DFT results

compound  system  theory  remark  result
polar o-phase (Pca21) Hf₀.₅Zr₀.₅O₂ (010) film with 2 layers of metal ions and vacuum on both sides  polar axis c, Hf and Zr in alternate planes, in-plane lattice relaxed, with areas as cut, bare  r2SCAN+rVV10  not checked against measurements; the film left that phase as it relaxed, and what it became depends on the search; the k-mesh can miss a band edge  ionisation potential averaged over the two faces 8.65 eV; electron affinity averaged over both surfaces 3.34 eV; theoretical bandgap energy (counting any surface states) 5.30 eV
polar o-phase (Pca21) ZrO₂ (011) film with 8 layers of metal ions and vacuum on both sides  polar axis c, with 1 × (O replaced by NH) on each face per 38 Å² cell  r2SCAN+rVV10  the same calculation in HSE06 missed its lab check; it may have no barrier to the lower form; sensitive to the arrangement of H; only metastable; the k-mesh can miss a band edge  depth of the bulk valence band maximum below the vacuum level of the positive polar face 5.59 eV; IE from the bulk valence band edge (P⁻ face) 6.65 eV